{"formula": "bare Si(100), with buckled dimers (p(2×2)) versus methylated amorphous SiO2 (a model of SiOCH), with 2.8 Si-CH3 and 1.4 OH per nm²", "case": "initial uptake of SiHCl3 with no inhibitor, gas-phase precursor at a pressure of 10 Pa", "xc": "transition-state theory on r2SCAN+rVV10 (no better than guessing on published processes)", "remark": "this method missed its lab check on sticking probabilities; first steps on ideal surfaces, not a film's selectivity; one patch of a glass that a learned potential made; the slab may have a lower form; this approach missed its lab check on selectivity; uptake on SiOCH may be too high", "log₁₀ of the uptake rate on bare Si relative to that on SiOCH (T = 400 °C)": 5.5, "log₁₀ of the uptake rate on bare Si relative to that on SiOCH (T = 500 °C)": 4.9, "log₁₀ of the uptake rate on bare Si relative to that on SiOCH (T = 600 °C)": 4.2}